Calculated properties

Task: estimate the PBEsol result for Br1 Cl5 Cs2 Ni1 [I4mm] (-1.2% isotropic strain within the (001) plane) (remark: doubtful).
Answer: m$_{e}$* 0.96 m0

Q: What does r2SCAN give for Ba1 H1 Sb1 [P1] (+1.5% isotropic strain within the (010) plane) (remark: doubtful)?
A: The m$_{e}$* is 0.23 m0.

Q: What does r2SCAN-L give for zinc aluminum selenide [R-3m] (remark: doubtful)?
A: The m$_{e}$* is 0.19 m0.

Q: What does PBEsol give for Mo1 O6 Sb2 [Aea2] (remark: doubtful)?
A: The m$_{e}$* is 0.84 m0.

Q: What does EV93 give for C2 Li2 N2 S1 Se1 [P1] (P1 ordering, 67% unlike pairs) (remark: doubtful)?
A: The m$_{e}$* is 1.70 m0.

Q: What does SOGGA give for CaS$_{2}$C$_{2}$O$_{6}$H$_{6}$ [R-3]?
A: The m$_{e}$* is 0.81 m0.

Task: estimate the EV93 result for calcium ferrite-type CaAl$_{2}$O$_{4}$.
Answer: m$_{e}$* 0.93 m0

Q: What does vdW-DF-cx give for C2H12Ga2N2 [P21/c] (at 2 GPa)?
A: The m$_{e}$* is 1.63 m0.